Computed values

Calculations on the Mn-vacancy pair (Mn_Ga–V_Ga) in gallium nitride (charge +1, spin 2, about C1 symmetry, nucleus: Ga with 4 N at 1.93 to 1.96 Å, 6.11 Å from the atom with the most spin) with HSE06 (remark: a state with opposed spins is lower; the ground state is unsure) yield a ⁶⁹Ga quadrupole coupling constant of 10.8 MHz, a quadrupolar asymmetry parameter η_Q of 0.12, a Voronoi spin population of the atom of -0.004 electrons, an integrated s spin density inside the atomic PAW sphere of -0.006 electrons, a l = 1 component of the spin population in the atom's PAW sphere of -0.010 electrons and a d-projected spin magnetization within the atom's PAW sphere of 0.009 electrons.